Computed values

Within OFR2, Hg2Zn3SeS3Te [Pm] (remark: doubtful: it includes the strain energy of another functional's geometry) is found to have a formation energy per atom of -0.48 eV atom⁻¹. Within rMS-RPBEl, the strontium aluminum gallium arsenide Sr3AlGaAs4 [#8] (remark: doubtful: it includes the strain energy of another functional's geometry) is found to have a formation energy per atom of -0.88 eV atom⁻¹. the scandium platinum germanide ScPt2Ge [#63] was studied in MS1, where its formation energy per atom equals -1.09 eV atom⁻¹. Within PET-OMat-S (machine-learned potential), Nb4Co6GaGe [P-6m2] is found to have a formation energy per atom of -0.29 eV atom⁻¹.